Simulation summary

| Formula | Symmetry | System | Theory | Remark | Result |
|---|---|---|---|---|---|
| monoclinic ZrO2 | P21/c | La on Zr's site next to N on O's site, charge +3, spin 1/2, on the O site with 3 Zr at a mean 2.09 Å, about C1 symmetry, nucleus: O with 1 N at 1.34 Å, 2 Zr at 2.19 to 2.44 Å and 1 La at 2.40 Å, 1.34 Å from the atom with the most spin | r2SCAN on HSE06 geometries | - | quadrupole coupling eQVzz/h of ¹⁷O -11.7 MHz; net spin on the atom (in its Voronoi cell) 0.153 electrons |
| MoSi2 | I4/mmm | O migration by the interstitial mechanism, at the highest saddle for diffusion in three dimensions, O next to 2 Si | r2SCAN | rough, from a coarse k-mesh | relaxation volume 9.6 Å³ |